First-principles data

We ran SCAN on Zr2Ru3PtSi2Ge in Amm2 (remark: doubtful: the average over energy may be far from the value at the Fermi level itself, and can even change the other way) and found that its density of states within about 0.2 eV of the Fermi level is 0.534 states/eV per atom.

We ran r²SCAN on CaMgSn2O6 in Pmn21 and found that its density is 5.642 g/cm³, its mean distance to the nearest neighbour is 2.085 Å, its lattice constant a is 7.804 Å, its lattice constant b is 5.589 Å, its lattice constant c is 5.369 Å and its mean distance from the Sn site to its 6 nearest neighbours is 2.070 Å.

When Ag5Au3 in P2/m is calculated with HSE06 (remark: without LO-TO splitting), the highest zone-center phonon frequency is 152 cm-1.

We ran PBEsol on Pt5Au in Cmmm and found that its density of states within about 0.2 eV of the Fermi level is 1.398 states/eV per atom.

We ran HSE06 on WRhNi2 in I4/mmm and found that its density of states within about 0.2 eV of the Fermi level is 0.462 states/eV per atom and its mean Fermi velocity is 4.879 10⁵ m/s.

We ran r2SCAN50 on MoPF6 in R-3 and found that its onset of strong absorption (10 per μm) is 7.676 eV, its reflectance at 589 nm is 5.388 %, its refractive index at 589 nm is 1.605, its extinction coefficient at 589 nm is 0.000, its refractive index at 193 nm is 1.786 and its extinction coefficient at 193 nm is 0.000.

When FePdS2 in P-6m2 (under uniaxial strain of -2% in the [0001] direction) is calculated with HSE06, the net magnetic moment is 0.69 μB/atom.

We ran SevenNet-l3i5 (machine-learned potential) on Au6In2Sb in C2/m and found that its formation energy is -0.09 eV/atom.

When In2ZrI6 in P-31m (under 3 GPa) is calculated with r2SCAN+rVV10, the lattice constant a is 7.701 Å, the lattice constant c is 6.277 Å, the density is 5.574 g/cm³, the mean distance to the nearest neighbour is 2.927 Å and the mean distance from the I site to its first shell of neighbours is 2.856 Å.

When Sr2Pd3CuBi4 in P-4m2 (under uniaxial strain of -1.6% in the [100] direction) is calculated with MACE-MPA-0 (machine-learned potential), the volume is 25.8 Å³/atom.

We ran MS0 on CrV2WN4 in P-6m2 (ordered, space group P-6m2, 18% unlike pairs) and found that its density of states within about 0.4 eV of the Fermi level is 0.533 states/eV per atom.

When NaBaLaBr6 in P3 is calculated with PBEsol (remark: doubtful), the hole mass (harmonic mean over directions) is 0.815 m_e.

We ran HSE06 on SrCaIrPtSn4 in Amm2 (+1% equibiaxial strain in (001)) and found that its calculated band gap is 0.00 eV.

When Ba2N in R-3m is calculated with r2SCAN+D3(BJ) (remark: without LO-TO splitting), the highest zone-center phonon frequency is 340 cm-1.

When Ta3ZrW2C3 in P3m1 is calculated with PBEsol, the calculated band gap is 0.00 eV.

We ran PBEsol on Ti5Pb in Cmmm (+1% equibiaxial strain in (001)) and found that its density of states within about 0.2 eV of the Fermi level is 1.244 states/eV per atom, its energy relative to the unstrained cell is 0.962 meV/atom and its mean in-plane stress, positive in tension is 1.058 GPa.